DFT results

When Ga_As–Be_Ga in zincblende GaAs [F-43m] (charge -1, atom: Be with 3 As at 2.21 Å, part of the defect) is calculated with PBEsol ΔSCF on r2SCAN geometries (remark: such values missed their lab check, which had only other elements; one k-point can split like atoms by about 0.3 eV; less sure, as charge may have moved towards the hole), the ΔEB(Be 1s) relative to Be_Ga (q = -1) is 0.40 eV.

When N_B–Be_B in h-BN (at the measured lattice, charge -1, atom: Be with 3 N at 1.54 to 1.56 Å, part of the defect) is calculated with PBEsol ΔSCF on r2SCAN geometries (remark: such values missed their lab check, which had only other elements), the ΔEB(Be 1s) relative to Be_B (q = -1) is 0.22 eV.

We ran HSE06 ΔSCF on r2SCAN geometries on Te_As–Be_Al in zincblende AlAs [F-43m] (charge 0, atom: Be with 3 As at 2.27 Å and 1 Te at 2.54 Å, part of the defect) (remark: such values missed their lab check, which had only other elements; one k-point can split like atoms by about 0.3 eV) and found that its ΔEB(Be 1s) relative to Be_Al (q = -1) is 0.58 eV.

When P_N–Be_Ga in wurtzite GaN [P63mc] (charge +1, atom: Be with 3 N at 1.68 to 1.73 Å and 1 P at 2.14 Å, part of the defect) is calculated with HSE06 ΔSCF on r2SCAN geometries (remark: such values missed their lab check, which had only other elements), the ΔEB(Be 1s) relative to Be_Ga (q = -1) is 0.74 eV.

When Hf_Ga–Be_Ga in monoclinic Ga2O3 (charge 0, on the Ga site with 6 O at 1.94 to 2.08 Å and the Ga site with 4 O at 1.84 to 1.87 Å, atom: Be with 4 O at 1.63 to 1.74 Å, part of the defect) is calculated with r2SCAN ΔSCF (remark: such values missed their lab check, which had only other elements), the ΔEB(Be 1s) relative to Be_Ga (q = -1) is 0.48 eV.

We ran r2SCAN ΔSCF on V_O–B_Be in wurtzite BeO (charge +1, atom: Be with 3 O at 1.61 to 1.63 Å, 1.7 Å from the defect) (remark: such values missed their lab check, which had only other elements) and found that its Be 1s core-level shift (CLS) referenced to the ideal bulk crystal is 0.46 eV.

We ran HSE06 ΔSCF on r2SCAN geometries on V_N–Be_Al in 2H-AlN (charge +2, atom: Be with 3 N at 1.69 to 1.70 Å, part of the defect) (remark: such values missed their lab check, which had only other elements) and found that its ΔEB(Be 1s) relative to Be_Al (q = -1) is 1.50 eV.